GGA-PBEsol gives Ag1 Cs1 K2 O2 [I4/mmm] (remark: without LO-TO splitting) a maximum zone-center phonon frequency (no LO-TO splitting) of 514 cm^-1.
rVV10 predicts that CN2OS2 [P212121] (at 4 GPa) (remark: without LO-TO splitting) has a maximum zone-center phonon frequency (no LO-TO splitting) of 2145 cm^-1.
GGA-PBEsol predicts that stannite Cu2ZnSiTe4 [I-42m] (-0.75% uniaxial strain along [110]) (remark: without LO-TO splitting) has a maximum zone-center phonon frequency (no LO-TO splitting) of 346 cm^-1.
SOGGA predicts that As1 Cu1 Pd1 [F-43m] (remark: without LO-TO splitting) has a maximum zone-center phonon frequency (no LO-TO splitting) of 216 cm^-1.
r²SCAN predicts that Ga1 Mn1 Pt2 [Fm-3m] (remark: without LO-TO splitting) has a maximum zone-center phonon frequency (no LO-TO splitting) of 219 cm^-1.
r²SCAN predicts that La1 O6 Pt1 Sb1 [P312] (remark: without LO-TO splitting) has a maximum zone-center phonon frequency (no LO-TO splitting) of 678 cm^-1.
HSE gives Al1 Cd1 Ga2 La1 [I-4m2] (remark: without LO-TO splitting) a maximum zone-center phonon frequency (no LO-TO splitting) of 244 cm^-1.
r²SCAN predicts that As1 Ga1 In5 N5 [P3m1] (remark: without LO-TO splitting) has a maximum zone-center phonon frequency (no LO-TO splitting) of 618 cm^-1.
PET-OMAD-S (machine-learned potential) predicts that Al2 Cu1 Ti1 [P4/mmm] (remark: without LO-TO splitting) has a maximum zone-center phonon frequency (no LO-TO splitting) of 363 cm^-1.
GGA-PBEsol predicts that Cu3 Si4 [I4/mmm] (remark: without LO-TO splitting) has a maximum zone-center phonon frequency (no LO-TO splitting) of 396 cm^-1.
PET-OMat-S (machine-learned potential) predicts that S3 Se1 Te1 Zn5 [R3m] (-1.5% biaxial strain parallel to (10-10)) (remark: without LO-TO splitting) has a maximum zone-center phonon frequency (no LO-TO splitting) of 327 cm^-1.
GGA-PBEsol predicts that Al1 Cu1 Pd1 Zr1 [F-43m] (remark: without LO-TO splitting) has a maximum zone-center phonon frequency (no LO-TO splitting) of 252 cm^-1.
optB88-vdW gives stannite Ag2CdSnSe4 (remark: without LO-TO splitting) a maximum zone-center phonon frequency (no LO-TO splitting) of 206 cm^-1.
PET-OMAD-S (machine-learned potential) predicts that Zn3WN4 [I-42m] (remark: without LO-TO splitting) has a maximum zone-center phonon frequency (no LO-TO splitting) of 880 cm^-1.
HSE predicts that Ga2 Ge1 [C2/m] (remark: without LO-TO splitting) has a maximum zone-center phonon frequency (no LO-TO splitting) of 139 cm^-1.
r2SCAN+rVV10 predicts that S1 Sn1 Te1 [P63mc] (remark: without LO-TO splitting) has a maximum zone-center phonon frequency (no LO-TO splitting) of 286 cm^-1.
PET-OMat-S+D3(BJ) (machine-learned potential) predicts that As1 Mg4 P2 Rb1 [P4/mmm] ([100] axis strained uniaxially by +1.2%) (remark: without LO-TO splitting) has a maximum zone-center phonon frequency (no LO-TO splitting) of 360 cm^-1.
r²SCAN predicts that Cr2SiMoC4 [P3m1] (on the lattice of Ti2SiMoC4) (remark: without LO-TO splitting) has a maximum zone-center phonon frequency (no LO-TO splitting) of 675 cm^-1.
GGA-PBEsol gives CdZn2In2O6 [R3m] (remark: without LO-TO splitting) a maximum zone-center phonon frequency (no LO-TO splitting) of 663 cm^-1.
PET-MAD-S 1.6 (machine-learned potential) predicts that Ba1 La2 Se3 [P-3m1] (+2.4% shear deformation between [11-20] and [0001]) (remark: without LO-TO splitting) has a maximum zone-center phonon frequency (no LO-TO splitting) of 177 cm^-1.
r²SCAN gives Al3 N1 P2 [P63mc] (remark: without LO-TO splitting) a maximum zone-center phonon frequency (no LO-TO splitting) of 756 cm^-1.
r²SCAN predicts that Ge1 Si1 Zr4 [Imma] (remark: without LO-TO splitting) has a maximum zone-center phonon frequency (no LO-TO splitting) of 323 cm^-1.
r²SCAN gives Al4 Ni5 Ta1 [P4/mmm] (remark: without LO-TO splitting) a maximum zone-center phonon frequency (no LO-TO splitting) of 357 cm^-1.
GGA-PBEsol predicts that HfThCl8 [I-4m2] (+0.5% biaxial strain in the (110) plane) (remark: without LO-TO splitting) has a maximum zone-center phonon frequency (no LO-TO splitting) of 344 cm^-1.